Simulation summary

[r2SCAN] Ir [Fm-3m], (111) cleavage through a layer of substitutional In on Ir sites, 1 In per 4 primitive in-plane unit cells (planar density 3.91 × 10¹⁴ cm⁻²), electrically neutral cell, fracture plane between layers initially 2.22 Å apart: rigid-body separation energy E_sep at a crack opening of 0.25 Å = 0.490 J m-2, rigid-body separation energy E_sep at a crack opening of 0.45 Å = 1.203 J m-2, rigid-body separation energy E_sep at a crack opening of 0.65 Å = 1.922 J m-2, rigid-body separation energy E_sep at a crack opening of 0.9 Å = 2.685 J m-2, rigid-body separation energy E_sep at a crack opening of 1.4 Å = 3.672 J m-2, rigid-body separation energy E_sep at a crack opening of 2.2 Å = 4.307 J m-2
[r2SCAN] AlTi [P4/mmm], mode I cleavage on (101), L1_0 structure, cleaved at an interlayer spacing of 1.42 Å, mixed Ti-Al termination on both surfaces (remark: r2SCAN probably overstates the clean faces' magnetism): rigid-body separation energy E_sep at a crack opening of 1.05 Å = 2.031 J m-2, rigid-body separation energy E_sep at a crack opening of 1.4 Å = 2.684 J m-2, rigid-body separation energy E_sep at a crack opening of 1.9 Å = 3.364 J m-2, rigid-body separation energy E_sep at a crack opening of 2.6 Å = 3.902 J m-2, rigid-body separation energy E_sep at a crack opening of 3.6 Å = 4.181 J m-2, unrelaxed cleavage energy at full separation = 4.286 J m-2
[r2SCAN] SnAg₃ [Pmmn], mode I cleavage on (001), D0a structure, axes b < c < a, cleaved between planes 1.75 Å apart, mixed Ag/Sn termination on both surfaces: rigid-body separation energy E_sep at a crack opening of 0.15 Å = 0.037 J m-2, rigid-body separation energy E_sep at a crack opening of 0.3 Å = 0.130 J m-2, rigid-body separation energy E_sep at a crack opening of 0.45 Å = 0.251 J m-2, rigid-body separation energy E_sep at a crack opening of 0.6 Å = 0.382 J m-2, rigid-body separation energy E_sep at a crack opening of 0.8 Å = 0.557 J m-2, rigid-body separation energy E_sep at a crack opening of 1.05 Å = 0.756 J m-2
[r2SCAN] CoSi2 [Fm-3m], cleavage through a sheet of Sn on Si sites in the (111) plane, fluorite-type structure, 2.05 Sn per nm² or 1 per 4 primitive cells of the plane, neutral cell, cut between atomic planes 1.53 Å apart, with Si outermost on both sides: rigid-body separation energy E_sep at a crack opening of 0.25 Å = 0.361 J m-2, rigid-body separation energy E_sep at a crack opening of 0.45 Å = 0.875 J m-2, rigid-body separation energy E_sep at a crack opening of 0.65 Å = 1.389 J m-2, rigid-body separation energy E_sep at a crack opening of 0.9 Å = 1.935 J m-2, rigid-body separation energy E_sep at a crack opening of 1.4 Å = 2.603 J m-2, rigid-body separation energy E_sep at a crack opening of 2.2 Å = 2.901 J m-2
[r2SCAN] GaAs [F-43m], cleavage through a sheet of interstitial H in the (110) plane, 4.4 H per nm² or 1 per primitive cell of the plane, neutral cell, cut between atomic planes 2.00 Å apart, with Ga and As outermost on both sides (remark: the guests' form in the crystal is probably only metastable): rigid-body separation energy E_sep at a crack opening of 0.25 Å = 0.140 J m-2, rigid-body separation energy E_sep at a crack opening of 0.45 Å = 0.320 J m-2, rigid-body separation energy E_sep at a crack opening of 0.65 Å = 0.534 J m-2, rigid-body separation energy E_sep at a crack opening of 0.9 Å = 0.757 J m-2, rigid-body separation energy E_sep at a crack opening of 1.4 Å = 0.935 J m-2, rigid-body separation energy E_sep at a crack opening of 2.2 Å = 1.020 J m-2
[r2SCAN] TaIr₃ [Pm-3m], mode I cleavage on (100), Cu₃Au-type, interplanar spacing 1.95 Å at the cut, Ir/Ta mixed layer exposed on one fracture surface, Ir layer on the other: rigid-body separation energy E_sep at a crack opening of 1.4 Å = 5.479 J m-2, rigid-body separation energy E_sep at a crack opening of 1.9 Å = 6.521 J m-2, rigid-body separation energy E_sep at a crack opening of 2.6 Å = 7.131 J m-2, rigid-body separation energy E_sep at a crack opening of 3.6 Å = 7.381 J m-2, unrelaxed cleavage energy at full separation = 7.445 J m-2
[r2SCAN] TiN [Fm-3m], (100) cleavage through a layer of substitutional Mn on Ti sites, Mn at 2.79 atoms per nm² = 1 per 4 primitive cells of the plane, no net charge, fracture between atomic planes spaced 2.12 Å, Ti+N-terminated on both sides: rigid-body separation energy E_sep at a crack opening of 2.2 Å = 3.115 J m-2, unrelaxed cleavage energy at full separation = 3.369 J m-2